DFT results

Task: estimate the HSE06 result for ordered Cs₀.₅K₀.₅SnSb [P3m1].
Answer: theoretical bandgap 0.66 eV

Q: What does r²SCAN + spin-orbit coupling give for CsZn₂ScBr₈ [R3̄]?
A: The VB spin splitting is 0.00 meV, the spin-splitting parameter α of the valence band is 0.00 eV Å, the conduction-electron spin splitting is 0.00 meV and the spin-splitting coefficient αCB is 0.00 eV Å.

Task: estimate the r²SCAN+rVV10 result for GaSiTe3 [P-31m].
Answer: electric field gradient Vzz at Te 30.6 ×10²¹ V/m² and ηQ(Te) 0.25

Task: estimate the r2SCAN result for Ba₃In₂Ga₂ [C2/m].
Answer: reflectivity (450 nm) 47 %, reflectivity (550 nm) 44 %, reflectivity (633 nm) 48 % and reflectivity (650 nm) 49 %

Q: What does r²SCAN+rVV10 shifted to the HSE06 gap give for C₁₄H₂₀O₆ [P1̄]?
A: The refractive index n (λ → ∞) is 1.62, the high-frequency dielectric constant ε∞ is 2.64, the real part of the complex refractive index at 589 nm is 1.65, the long-wavelength birefringence is 0.281, the optical birefringence at 589 nm is 0.323 and the νd is 31.

Q: What does r2SCAN give for ordered Cu₇In₀.₅Ga₀.₅ [P4/mmm]?
A: The real permittivity ε′ at 633 nm is -13 and the imaginary permittivity ε″ at 633 nm is 5.1.

Q: What does r²SCAN+rVV10 shifted to the HSE06 gap give for MoSeS₃Cl [P1̄]?
A: The RI at 589 nm (12° from the c axis) is 2.72, the refractive index n for 589 nm light polarised nearly perpendicular to (010) is 3.25 and the refractive index at 589 nm in a direction 4° from the a axis is 3.32.

Task: estimate the r²SCAN + spin-orbit coupling result for Cs₂HgIBr₃ [P2₁/m].
Answer: VB spin splitting 0.00 meV, spin-splitting parameter α of the valence band 0.00 eV Å, conduction-electron spin splitting 0.00 meV and spin-splitting coefficient αCB 0.00 eV Å